According to WC, Al2 Mo1 Ti3 (P4/mmm, No. 123) has a computed bandgap energy of 0.0 eV.